Calculated properties

We ran r2SCAN with semicore states on an In atom (bonded to 6 O at 2.16 to 2.26 Å) in amorphous In-Ga-Zn-O (In:Ga:Zn = 1:3:2) (quenched, defect-free, sample ID 8) (remark: such values missed their lab check, which had only other elements; a learned potential made the glass) and found that its ¹¹⁵In NQCC (C_Q) is -68 MHz.
We ran TASK on an O vacancy near the a-Al2O3/monolayer-WSe2 interface (1.7 angstroms inside the Al2O3 (amorphous) from interface 1) (remark: one site in one model; a lower structure may be missing; the same calculation in HSE06 missed its lab check) and found that its E(+2/0) − E_v, 1L-WSe2 is 0.26 eV.
We ran optB88-vdW//rev-vdW-DF2 on SiFN(CH3)2* on NiSi(010) (Ni/Si termination, cell with b < a < c) (remark: the same calculation in rev-vdW-DF2 missed its lab check) and found that its formation energy against CH4(g), NH3(g), SiH4(g), HF(g) and H2(g) is -1.59 eV.
When the etch step (*NH)SiF(CH3)2 + HF(g) + H2O(g) → *NH2 + H2O(g) + SiF2(CH3)2(g) (HF breaking the last Si-N back bond, with H2O as the proton's relay) on α-cristobalite SiO2(101) with 4.9 single silanols per nm² (1.63 nm² cell) is calculated with transition-state theory on HSE06-D3(BJ)//r2SCAN+rVV10 with a CCSD(T) cluster correction (remark: r2SCAN+rVV10 missed its lab check on barriers; a higher saddle may lie on the way), the decadic logarithm of the barrier-crossing rate constant in s⁻¹ from the adsorbed state at 25 °C is -2.3, the decadic logarithm of the barrier-crossing rate constant in s⁻¹ from the adsorbed state at 250 °C is 3.9 and the decadic logarithm of the barrier-crossing rate constant in s⁻¹ from the adsorbed state at 600 °C is 7.2.
We ran ωB97M-V//ωB97X-D3(BJ) on the gas-phase protolysis MoH2(EtCp)2 + N2H4 → MoH(NH2NH)(EtCp)2 + H2 and found that its Eckart transmission coefficient for the highest-energy transition state at 100 °C is 1.2, its Eckart transmission coefficient for the highest-energy transition state at 200 °C is 1.1, its Eckart transmission coefficient for the highest-energy transition state at 300 °C is 1.1 and its Eckart transmission coefficient for the highest-energy transition state at 400 °C is 1.1.
We ran HISS on a vacancy of C next to interstitial H in 4H-SiC (space group P63mc) (on the quasi-cubic site of C, net spin 1 μB at charge +2 and 0 μB at charge +1, in a metastable form at charge +2) (remark: one charge is never the lowest (negative U); such values missed their lab check) and found that its relaxation energy in charge state +2, from the equilibrium geometry of charge state +1 is 0.99 eV and its relaxation energy in charge state +1, from the equilibrium geometry of charge state +2 is 0.80 eV.
We ran r2SCAN on r2SCAN+rVV10 geometries on an O atom (in C2H3O2; bonded to C, and to Sn of the surface) of the adsorbed product of the step OH* + AcOH → OAc* + H2O on rutile SnO2(110) hydroxylated to 4.7 terminal OH and 4.7 bridging OH per nm² (coverage = 0.78/nm2) (remark: the product may have lower forms) and found that its O Bader charge (ground state) is -1.27 e, its final-state partial charge on O from Bader analysis, including the charge of the core hole is -0.74 e and its extra electrons in the adsorbate's Bader volumes with the core hole relative to the ground state (overestimate of charge transfer) is 0.22.
We ran rev-vdW-DF2 on Al(CH3)2Cp adsorbed on Al/Cu-terminated η2-CuAl(001) (axes b < c < a) and found that its shortest interfacial Al–Cu bond, adsorbate Al to surface Cu is 2.39 angstrom, its shortest bond between an Al atom of the adsorbate and an Al atom of the surface is 2.70 angstrom, its shortest interfacial C–Al bond, adsorbate C to surface Al is 2.20 angstrom, its length of the longest Al-C bond within the adsorbed species is 2.20 angstrom and its longest C-C bond length in the adsorbate is 1.45 angstrom.
We ran HISS on tungsten substituting for zinc together with added hydrogen near the amorphous Al2O3/amorphous InGaZn4O7 interface (6.9 angstroms inside the InGaZn4O7 (amorphous) from interface 1) (remark: one site in one model; the glass itself may hold the carrier; not checked against measurements) and found that its (+5/+4) charge transition level above the VBM of amorphous InGaZn4O7 is 2.75 eV.
We ran r2SCAN+rVV10 on SiMe3(NHSiMe3) adsorbed on bare β-Si3N4(0001) (molecular adsorbate, areal density 0.67 nm⁻²) (remark: the surface is metastable, as it has a lower form; at best metastable, as a reacted form is lower in r2SCAN+rVV10) and found that its E_def,surf is 0.64 eV, its E(adsorbate in adsorbed geometry) − E(relaxed free adsorbate) is 1.16 eV, its E_int between the deformed adsorbate and surface is -3.89 eV and its nonlocal dispersion component of E_ads is -0.71 eV.
We ran ωB97M-V//ωB97X-D3(BJ) on the gas-phase dissociative electron attachment e⁻ + P(NEt2)2(OH) → P(NEt2)(OH) + NEt2⁻ (remark: not checked against measurements) and found that its thermodynamic threshold (T = 0 K) is 2.40 eV.
When the removal of one surface atom as SiI2(g) on initially clean Si(100)-p(2×2) with buckled dimers after adsorption of 5.1 I atoms per nm² (1.18 nm² slab cell) is calculated with rev-vdW-DF2//r2SCAN+rVV10 (remark: not checked against measurements; an upper bound), the energy cost of removal at the easiest site found, with any ligands abstracted from the surface is 4.74 eV.
We ran LAK on r2SCAN geometries on an In atom (bonded to 5 O; 2.61 Å from the defect) at interstitial H (charge +1; as a hydroxyl; nearest metals Zn at 2.3 Å, Ga at 2.5 Å, In at 2.6 Å, In at 3.4 Å and In at 3.4 Å) in amorphous In-Ga-Zn oxide (In:Ga:Zn = 4:1:1) (remark: such values missed their lab check, which had only other elements; a learned potential made the glass; includes a lasting rearrangement of the glass; the sign means little, as η is near 1) and found that its ¹¹⁵In NQCC (C_Q) is -314 MHz.
We ran PBEsol on HSE06 geometries on a Nb-for-Zr substitution neighboring an O vacancy defect (Nb_Zr–Vac_O) in m-zirconia (charge -2, spin 1/2, on the O site with 4 Zr at a mean 2.21 Å, about C1 symmetry, nucleus: Zr with 6 O at 2.02 to 2.35 Å, 3.13 Å from the atom with the most spin) and found that its spin-up minus spin-down electron count in the atom's Voronoi cell is -0.004 electrons.
We ran LAK on r2SCAN geometries on a Ga atom (bonded to 5 O at 1.89 to 2.07 Å) in a-InGaO (In:Ga = 1:5) (quenched, defect-free, sample ID 7) (remark: such values missed their lab check; a learned potential made the glass; the sign means little, as η is near 1) and found that its ⁷¹Ga quadrupole coupling C_Q (eQV_zz/h) is -10.3 MHz.
When Pt-on-Pt(111) thermal ALD (pulse sequence: Pt(acac)2, O2, H2) (doses: 10 Pa for 2 s then 100 Pa for 10 s then 100 Pa for 10 s, with 5 s purges, acac: acetylacetonate) is calculated with a mean-field microkinetic model on r2SCAN+rVV10//rev-vdW-DF2 (worse than guessing on published processes) (remark: this model missed its lab check; the model has no sink for the precursor's carbon, so any that stays limits growth), the minimum ALD-window substrate temperature (50–400 °C scanned) is 75 °C.